Simulation summary

DFT (r2SCAN) gives near-interfacial V_O defect with one N atom added, a-Al$_{2}$O$_{3}$ on a-InGa$_{3}$Zn$_{2}$O$_{8}$ (1.2 Å deep in a-Al$_{2}$O$_{3}$, measured from interface 1) (remark: one site in one model; the glass itself may hold the carrier; the same calculation in HSE06 missed its lab check) a transition level above valence band of amorphous InGa3Zn2O8 (+1/0) of 0.88 eV and a transition level above valence band of amorphous InGa3Zn2O8 (0/-1) of 1.14 eV. rev-vdW-DF2 on r2SCAN+rVV10 geometries predicts that the reaction Si-O + H2O → Si-OH + H-O of one molecule with one Si-O bond in borophosphosilicate glass with three B and two P to 14 Si (modelled as Si28B6P4O75) (lowest found in a search over such bonds) (remark: the same calculation in r2SCAN+rVV10 missed its lab check on reaction energies; the glass is a bond-switching model) has a reaction energy (from the free gas and the empty glass, negative if favourable) of -0.47 eV.